First-principles data

[hybrid DFT (HSE06)] La2AgCu (space group Pmn21), Pt substituting for Ag, 1 in 8: substitution energy = -2.26 eV
[DFT-PBEsol] Pd₂YMg (space group P4/mmm), Sn_Mg defect, 1 of 8 replaced: substitution energy = 0.02 eV
[DFT (LDA)] calcium orthostannate (Ca₂SnO₄) (space group Imma), vanadium-for-tin substitution, 1 of 4 replaced (remark: doubtful: it includes the strain energy of another functional's geometry): substitution energy = -2.01 eV
[DFT-PBEsol] potassium germyl (KGeH₃) (space group P2₁/m), In_Ge defect, 1 of 6 replaced: substitution energy = 1.27 eV
[vdW-DF2] Zn₂Ca₂Sr (space group C2/m), La_Sr defect, 1 of 5 replaced (remark: doubtful: it includes the strain energy of another functional's geometry): substitution energy = 0.12 eV
[hybrid DFT (HSE06)] Pb₃Th₅ (space group P6₃/mcm), Zr_Th defect (8-fold site), 1 of 20 replaced: substitution energy = 0.29 eV
[r²SCAN+SOC] HfRu2FeC (space group P2/m), Zr substituting for Hf, 1 in 6 (remark: doubtful: it includes the strain energy of another functional's geometry): substitution energy = 0.15 eV
[WC] fergusonite yttrium niobate, La_Y defect, 1 of 8 replaced (remark: doubtful: it includes the strain energy of another functional's geometry): substitution energy = 0.60 eV
[DFT-PBEsol] IrSc₆Te₂ (space group P31m), P_Te defect, 1 of 12 replaced: substitution energy = -0.36 eV
[DFT-PBEsol] Ti₃O₄ (space group I4/mmm), N_O defect (4-fold site), 1 of 20 replaced: substitution energy = 2.20 eV
[r²SCAN+rVV10] Cd₂Mg₂S₃Te (space group P3m1), Se_Te defect, 1 of 4 replaced: substitution energy = -0.81 eV
[hybrid DFT (HSE06)] Sc6PTe3Se2 (space group C2/m), Mo substituting for Sc (site 2 of 2), 1 in 18: substitution energy = 3.47 eV